Computed values

Hf3SnO8 (P-43m) by DD-RSH-CAM => calculated Eg 6.8 eV
Co1 Rh1 Ta2 (P4/mmm) by DFT-PBEsol => second-order elastic constant C33 400.1 GPa, second-order elastic constant C44 111.6 GPa, Drude ħω_p (rms average over x, y and z) 6.144 eV, intraband plasma frequency ωp (E ∥ ab) 6.467 eV, ωp ∥ c 5.441 eV, directionally averaged resistivity–mean free path product 6.954 10⁻¹⁶ Ω m²
Na1 P1 Rb2 (P6₃/mmc) by rSCAN => formation enthalpy -0.3 eV atom⁻¹
Cd3 Mg2 S1 Te4 (R3m) by DFT-PBEsol => formation enthalpy -0.6 eV atom⁻¹
thallium(I) iodate (TlIO₃) (R3m) by PET-OMAD-S (machine-learned potential) => wavenumber of the lowest-lying optical phonon at the Brillouin zone centre (negative if imaginary) 48.64 cm⁻¹
Sr2TeI2 (P-3m1) by vdW-DF-cx => formation enthalpy -2.1 eV atom⁻¹
Cd3 Se1 Te3 Zn1 (R3m) by DFT-PBEsol (remark: without LO-TO splitting) => highest-frequency Γ mode without LO–TO splitting 186 cm⁻¹
LaBi2O4Cl (P4/mmm) by DFT (r2SCAN) => wavenumber of the lowest-lying optical phonon at the Brillouin zone centre (negative if imaginary) 51.82 cm⁻¹
Al1 Au2 In1 Pd2 Ti2 (P4̄m2) by PET-OMat-S (machine-learned potential) => Hill shear modulus 31.37 GPa, Young's modulus (Voigt–Reuss–Hill average) 87.27 GPa, second-order elastic constant C11 197.2 GPa, second-order elastic constant C12 76.02 GPa, second-order elastic constant C13 126.5 GPa, second-order elastic constant C33 147.3 GPa
Ba3SSe2 (P-3m1), on the lattice of Pb3SSe2 by PBE0 => calculated minimum vertical band gap 3.001 eV
Li3 Ru1 (P6₃/mmc), in the unit cell of Mg₃Ru by hybrid DFT (HSE06) => density of states within about 0.2 eV of the Fermi energy 0.489 states/eV per atom, spin polarisation in the vicinity of the Fermi level -51.60 %, maximum local spin moment 2.037 μB
Co1 Ru5 W2 (I4/mmm) by hybrid DFT (HSE06) => formation enthalpy 0.1 eV atom⁻¹